{"compound": "purple plague", "space_group": "Fm-3m, cubic", "system": "V_Au–S complex, S in 8-fold Al coordination", "method": "DFT-r2SCAN", "shortest S-Al distance [Å]": 2.75, "distance of S from the nearest ideal Au site (a vacated one) [Å]": 0.00}
{"compound": "Ru2Al3", "space_group": "I4/mmm, tetragonal", "system": "S at an interstitial site (S_i), lowest-energy site, S coordinated by 2 Al and 4 Ru", "method": "DFT-r2SCAN", "shortest S-Al distance [Å]": 2.14, "shortest S-Ru distance [Å]": 2.25, "distance of S from the nearest ideal Al site [Å]": 1.54}